Computed values

When CaTiO3 (space group R-3) (temperature: 600) is calculated with r²SCAN, the r2SCAN-BTE phonon thermal conductivity at 600 K, maximised over all directions is 4.47 W/mK, the worst-direction phonon thermal conductivity kph at 600 K (Boltzmann transport, r2SCAN) is 3.70 W/mK, the κL anisotropy (max/min) at 600 K from the r²SCAN phonon BTE is 1.21, the direction-averaged phonon thermal conductivity of the isotopically pure crystal at 600 K from the Boltzmann transport equation with r2SCAN is 4.22 W/mK, the average phonon broadening relative to mode frequency at 600 K from the BTE with the r2SCAN functional is 5.9 % and the off-diagonal fraction κOD/κL at 600 K (BTE, r2SCAN) is 21 %.
We ran r²SCAN on thorium orthogermanate (space group I41/a, no. 88) (temperature: 600) and found that its r2SCAN-BTE phonon thermal conductivity at 600 K, maximised over all directions is 4.59 W/mK, its direction-averaged phonon thermal conductivity of the isotopically pure crystal at 600 K from the Boltzmann transport equation with r2SCAN is 4.36 W/mK, its 4-phonon to total scattering rate ratio for heat-carrying modes (phonon BTE, r2SCAN, 600 K) is 5 % and its Λ50 at 600 K (phonon BTE, r2SCAN) is 27.0 nm.
When ZrO2 (space group Pbcn) (temperature: 600) is calculated with r²SCAN, the r2SCAN-BTE phonon thermal conductivity at 600 K, maximised over all directions is 4.80 W/mK, the direction-averaged phonon thermal conductivity of the isotopically pure crystal at 600 K from the Boltzmann transport equation with r2SCAN is 4.11 W/mK, the 4-phonon to total scattering rate ratio for heat-carrying modes (phonon BTE, r2SCAN, 600 K) is 8 % and the Λ50 at 600 K (phonon BTE, r2SCAN) is 6.4 nm.
When trithorium tetraphosphide (space group I-43d, no. 220) is calculated with r²SCAN, the r2SCAN-BTE phonon thermal conductivity at 600 K, maximised over all directions is 2.18 W/mK, the Λ50 at 600 K (phonon BTE, r2SCAN) is 16.7 nm, the direction-averaged phonon thermal conductivity of the isotopically pure crystal at 600 K from the Boltzmann transport equation with r2SCAN is 2.18 W/mK, the 4-phonon to total scattering rate ratio for heat-carrying modes (phonon BTE, r2SCAN, 600 K) is 8 %, the κph,a (600 K, r2SCAN BTE) is 2.18 W/mK and the r2SCAN lattice thermal conductivity κL in the b direction at 600 K from the phonon Boltzmann equation is 2.18 W/mK.